Computed values

When rhombohedral TlYS2 (R-3m) is calculated with GLLB-SC, the electron band mass is 0.96 m₀.
When tetragonal Ba3TiO5 (I4/mcm) (at 8 GPa) is calculated with DFT (PBE) (remark: doubtful), the electron band mass is 1.29 m₀.
We ran DFT (r2SCAN) on AlIn2GaAs4 (P-42m) (-0.8% uniaxial strain along [001]) and found that its electron band mass is 0.06 m₀.
We ran DFT (r2SCAN) on trigonal MgZn3S2Te2 (P3m1) and found that its electron band mass is 0.18 m₀.
When tetragonal Zr2GeSiO8 (P-4m2) (+3% biaxial strain in the (100) plane) is calculated with DFT (PBEsol), the electron band mass is 0.83 m₀.
We ran DFT (PBE) on tetragonal Cs2PbSnCl6 (P4/mmm) and found that its electron band mass is 0.25 m₀.
When alpha-SnSe (+2.25% uniaxial strain along [010]) is calculated with DFT (LDA), the electron band mass is 0.16 m₀.
When triclinic Si3CO8 (P1) is calculated with DFT (PBEsol), the electron band mass is 0.59 m₀.
We ran revPBE on monoclinic GaAlInB5N8 (Pm) (-2.25% biaxial strain in the (001) plane, other dimensions held) and found that its electron band mass is 0.98 m₀.
We ran PBEsol+D3(BJ) on trigonal ordered Na0.5Li0.5S (P3m1) and found that its electron band mass is 0.45 m₀.
We ran DFT (PBE) on rhombohedral Cd2SnGeO6 (R3) and found that its electron band mass is 0.16 m₀.
When monoclinic GeSi2O6 (C2) (+2% biaxial strain in the (001) plane) is calculated with DFT (PBE), the electron band mass is 0.55 m₀.
When monoclinic PbGa2O4 (Cc) (+0.75% biaxial strain in the (001) plane) is calculated with DFT (PBE) (remark: doubtful), the electron band mass is 0.84 m₀.
We ran DFT (PBE) on a two-dimensional structure of ordered AlSe0.5S0.5 (-2% biaxial strain in its plane) (remark: doubtful) and found that its electron band mass is 0.52 m₀.
We ran DFT (PBEsol) on ZnLu2O4 (I4/mmm) and found that its electron band mass is 0.33 m₀.
We ran WC on Si2N2O (Cmc21) and found that its electron band mass is 0.51 m₀.